ordered FeIn0.125Ga0.125Al0.75 (space group Fmmm), ferromagnetic | BEEF-vdW | magnetic moment 0.35 μB/atom
Ti2FePd9 (space group P4/mmm) | GGA-PBEsol | magnetic moment 0.37 μB/atom
TiNiAl (space group P6_3/mmc), at the lattice parameters of TiPdAl | GGA-PBEsol | magnetic moment 0.00 μB/atom
C14H22CuN4 (space group P-1) | r2SCAN+D3(BJ)-ATM | magnetic moment 0.02 μB/atom
CaCrF6 (space group R-3) | r2SCAN+rVV10 | magnetic moment 0.25 μB/atom
Co3Ni (space group I4/mmm), at 2 GPa | r²SCAN | magnetic moment 1.54 μB/atom
CrNi6Sb (space group P4/mmm), +1.6% [110] uniaxial strain, lateral dimensions fixed | r²SCAN | magnetic moment 0.36 μB/atom
FeCo2PtN (space group P4/mmm) | r²SCAN | magnetic moment 1.30 μB/atom
CrSCl (space group Pmmn), +1% biaxial strain in the (001) plane, other dimensions held | HSE | magnetic moment 1.00 μB/atom
TiV2CrN4 (space group P2/m) | GGA-PBEsol | magnetic moment 0.29 μB/atom
ZrFe4Al8 (space group I4/mmm), pressure: 5 GPa | MVS | magnetic moment 0.59 μB/atom
SRO (SrRuO3) (space group Imma), (010) biaxial strain, ε = +2% | vdW-DF-C09 | magnetic moment 0.36 μB/atom; vs measured: unstrained SrRuO3 (orthorhombic perovskite, Pnma): saturation moment per atom 0.28 μB
Fe3PtPd4 (space group Pmmm) | GGA-PBEsol | magnetic moment 1.33 μB/atom
MoZrTi2O8 (space group P422), pressure: 1.5 GPa | GGA-PBEsol | magnetic moment 0.17 μB/atom
double perovskite Sr2MgReO6 | LDA | magnetic moment 0.00 μB/atom
Fe10MnCo (space group P-1) | GGA-PBEsol | magnetic moment 2.05 μB/atom
MoRuIrO6 (space group P3m1) | HSE | magnetic moment 0.22 μB/atom
Fe6InGa3Al2 (space group Cm) | PBEsol+SOC | magnetic moment 0.84 μB/atom
CuCo5 (space group Cmmm), (100) biaxial strain, ε = +2.25% | GGA-PBEsol | magnetic moment 1.35 μB/atom
CoCu (space group P-3m1) | HSE | magnetic moment 0.99 μB/atom
RuCoCu2Al2 (space group Fmm2) | HSE | magnetic moment 0.53 μB/atom
Mn3Ge (space group Pm-3m), +3% uniaxial strain along [001] | GGA-PBEsol | magnetic moment 1.26 μB/atom; vs measured: unstrained Mn3Ge (D0_22, I4/mmm): saturation moment per atom 0.23 μB (298 K, composition Mn3.4Ge)
CoNiPt2 (space group P-6m2), on the lattice of CoNiCu2 | HSE | magnetic moment 0.80 μB/atom
ordered Fe3Sn0.5Si0.5 (space group P4/mmm) | GGA-PBEsol | magnetic moment 1.39 μB/atom
BaCoS2O8 (space group R-3) | HSE | magnetic moment 0.25 μB/atom
IrNi2Cu2 (space group Imm2) | SCAN+rVV10 | magnetic moment 0.32 μB/atom
Ti2FeCo (space group P4/mmm) | rSCAN (remark: doubtful) | magnetic moment 0.26 μB/atom
Mn3Cu3Se8 (space group R-3m), 120-degree spin ordering | HISS | magnetic moment 0.00 μB/atom
Mn2Au4Pd3 (space group C2/m), at the lattice parameters of Mn2Au4Cu3 | GGA-PBEsol | magnetic moment 0.93 μB/atom
Ba2WCuO6 (space group I4/mmm), (001) biaxial strain, ε = +1% | GGA-PBEsol | magnetic moment 0.10 μB/atom
CrHfPt6 (space group P4/mmm) | LDA (VWN) | magnetic moment 0.35 μB/atom
TiNb2Pb (space group P4_2/mmc) | HISS | magnetic moment 0.33 μB/atom